Q: What does DFT-PBEsol give for Y–Sc co-doped polar o-phase HfO2 (Pca2_1) with Y on 3.12% and Sc on 3.12% of cation sites, compensated by vacancies on 1.56% of O sites (σ = 0, single SQS configuration, Hf30YScO63) (remark: not checked against measurements)?
A: The Hill bulk modulus is 215 GPa and the Hill shear modulus is 105 GPa.

Q: What does r2SCAN+rVV10 give for Al–Sc co-doped polar o-phase HfO2 (Pca2_1) with Al on 6.25% and Sc on 6.25% of cation sites, compensated by vacancies on 3.12% of O sites (σ = 0, single SQS configuration, Hf28Al2Sc2O62) (remark: not checked against measurements; uncertain, as one strain is very soft)?
A: The Hill bulk modulus is 191 GPa and the Hill shear modulus is 74 GPa.

Task: estimate the DFT-HSE06 result for vacancy-compensated Ni-doped Pca2₁ Hf0.5Zr0.5O2, Ni on 9.38% of cation sites and vacancies on 4.69% of O sites (σ = 0, single SQS configuration, Zr15Hf14Ni3O61) (remark: not checked against measurements).
Answer: Hill bulk modulus 189 GPa and Hill shear modulus 84 GPa

Q: What does DFT (LDA) give for vacancy-compensated Al-doped Pca2₁ HfO2, Al on 18.8% of cation sites and vacancies on 4.69% of O sites (σ = 0, single SQS configuration, Hf26Al6O61) (remark: not checked against measurements; the polar phase is strongly distorted; uncertain, as one strain is very soft)?
A: The Hill bulk modulus is 184 GPa and the Hill shear modulus is 66 GPa.

Task: estimate the DFT-PBEsol result for Al–Sc co-doped polar o-phase ZrO2 (Pca2_1) with Al on 3.12% and Sc on 3.12% of cation sites, compensated by vacancies on 1.56% of O sites (σ = 0, single SQS configuration, Zr30AlScO63) (remark: not checked against measurements).
Answer: Hill bulk modulus 196 GPa and Hill shear modulus 88 GPa

Task: estimate the r2SCAN+rVV10 result for vacancy-compensated Pb-doped Pca2₁ Hf0.5Zr0.5O2, Pb on 6.25% of cation sites and vacancies on 3.12% of O sites (σ = 0, single SQS configuration, Hf15Zr15Pb2O62) (remark: not checked against measurements).
Answer: Hill bulk modulus 190 GPa and Hill shear modulus 101 GPa

Q: What does DFT-PBEsol give for Te-substituted Pca2₁ ZrO2, 3.12% of cation sites (σ = 0, single SQS configuration, Zr31TeO64) (remark: not checked against measurements)?
A: The Hill bulk modulus is 205 GPa and the Hill shear modulus is 102 GPa.

Q: What does r2SCAN+rVV10 give for vacancy-compensated Sb-doped Pca2₁ Hf0.5Zr0.5O2, Sb on 18.8% of cation sites and vacancies on 4.69% of O sites (σ = 0, single SQS configuration, Hf13Zr13Sb6O61) (remark: not checked against measurements; uncertain, as one strain is very soft)?
A: The Hill bulk modulus is 166 GPa and the Hill shear modulus is 84 GPa.